DFT results

Bi2Sb2Se3TeS2 (Pm), nanosheet, 2 layers by PBE+D3(BJ) (remark: doubtful) → conduction band minimum below the vacuum level 4.99 eV
In3GaSe4 (Pm), sheet, 1 layer by PBE+D3 (remark: doubtful) → conduction band minimum below the vacuum level 4.29 eV
Cs2MgCdBr6 (P-3m1), (10-10) surface, 6.6 Å film by DFT (LDA) → conduction band minimum below the vacuum level 2.64 eV
MgAl2N2(11-20) surface (R-3m), 9.1 Å film by DFT (LDA) → conduction band minimum below the vacuum level 3.44 eV